{"formula": "bilayer of SnSSe (Se-Sn-S from the bottom) on GaSe sliding from AbbA BaC to AbbA CbA stacking", "case": "sites lettered from the bottom, anions in capitals, strained to a common lattice", "xc": "HSE06-D3(BJ) on r²SCAN+rVV10 geometries", "remark": "not checked against measurements", "shift in the vacuum electrostatic potential step, Δ(V_above − V_below) [mV]": 19.5, "out-of-plane 2D switchable polarisation (magnitude of ΔPz/2) [pC/m]": 0.086}
{"formula": "Ge", "case": "phosphorus-oxygen pair (P_Ge–O_i), at the measured lattice, charge +1, Cs symmetry, atom: the defect's O, with 1 P and 1 Ge as neighbours", "xc": "r2SCAN meta-GGA", "single-atom spring constant k_max along the stiffest direction with all other atoms clamped [eV/Å²]": 45.2, "intermediate principal value of the onsite force-constant tensor Φii (all other atoms clamped) [eV/Å²]": 4.49, "smallest eigenvalue of the on-site force-constant matrix with all other atoms held fixed [eV/Å²]": 0.90}
{"formula": "thermal ALD of MoSi2 on Si-terminated tetragonal MoSi2(112) from Mo((CH3)3CN)2(N(CH3)2)2, then SiH3CH3", "case": "doses: 10 Pa for 2 s then 100 Pa for 10 s, with 5 s purges", "xc": "a mean-field microkinetic model on optB88-vdW//rev-vdW-DF2 (worse than guessing on published processes)", "remark": "this model missed its lab check; growth from the precursor alone may be false; the model has no sink for the precursor's carbon, so any that stays limits growth; saturation is unsure, as dense layers rebuild the surface; no growth of MoSi2, with solid Si3N4 favoured; that may be false, as this functional puts deposition too far uphill", "net Mo GPC at 200 °C [atoms/nm²]": 0.00, "net Si GPC at 200 °C [atoms/nm²]": 0.0082, "net Mo GPC at 400 °C [atoms/nm²]": 0.013, "net Si GPC at 400 °C [atoms/nm²]": 0.027}
{"formula": "amorphous gallium-zinc oxide (2:1 Ga:Zn)", "case": "O atom (bonded to 1 Ga and 3 Zn; 3.67 Å from the defect) at interstitial H (charge -1; as a hydroxyl; nearest metals Ga at 2.5 Å, Zn at 2.5 Å, Ga at 2.5 Å, Ga at 2.7 Å and Ga at 2.8 Å)", "xc": "r2SCAN meta-GGA", "remark": "such values missed their lab check; a learned potential made the glass; metals trap two of the electrons", "¹⁷O quadrupole coupling C_Q (eQV_zz/h) [MHz]": 2.34, "ηQ": 0.89}
{"formula": "Si(100)-(2×1)-H phase with all dimers doubly occupied as H–Si–Si–H", "case": "band of the bend of SiH bonded to three Si (4 modes per cell) at the reacting site after the step Si-H* + CoCp2 → Si-C5H5* + CoH(C5H5), 1.2 nm² cell", "xc": "r²SCAN+rVV10", "remark": "the product may have lower forms", "harmonic wavenumber of the lowest mode in the band [cm^-1]": 596, "ω_harm (highest mode of the band) [cm^-1]": 660}
{"formula": "MgO", "sg": "Fm-3m", "case": "B on Mg's site next to Ga on Mg's site, charge +2, Cs symmetry, local vibrational mode: the 2nd highest of 4", "xc": "r2SCAN meta-GGA", "remark": "its lab check passed, but had no case like this", "vibrational frequency in the harmonic approximation [cm^-1]": 1145, "harmonic wavenumber ν̃ after ¹¹B → ¹⁰B isotope substitution of the defect boron atom [cm^-1]": 1186, "harmonic vibrational frequency with ¹⁸O substituted for ¹⁶O at an O site 1.41 Å from the defect B atom [cm^-1]": 1136}
{"formula": "GaAs (gallium arsenide)", "case": "interstitial iron atom (Fe_i), charge +2, spin 2, about C3v symmetry, nucleus: As with 4 Ga at 2.43 to 2.46 Å, 4.7 Å from the atom with the most spin, mean of 3 alike", "xc": "DD-PBE0 on HSE06 geometries", "remark": "the isotropic part lacks core polarization", "isotropic part of the ⁷⁵As hyperfine interaction [MHz]": 2.61, "⁷⁵As anisotropic hyperfine constant b (A∥ = a + 2b) [MHz]": 0.82}
{"formula": "hydrogenated amorphous carbon (a-C:H) with 36% H (modelled as C96H54)", "case": "reaction C-C + HBr → C-Br + H-C of one molecule with one C-C bond, at one 1.58 Å bond picked as typical, with the attacked C bonded to 2 H and 2 C, and the leaving C to 1 H and 3 C at angles of 101°, 106° and 113° to the bond, in the product", "xc": "r²SCAN+rVV10", "remark": "the glass is a bond-switching model", "distance between the attacked and leaving C atoms [Å]": 3.99, "C···Br separation of the attacked centre and the guest molecule's Br [Å]": 1.97, "d(Br_molecule–H_transferred) [Å]": 2.49, "leaving C–transferred H separation [Å]": 1.09}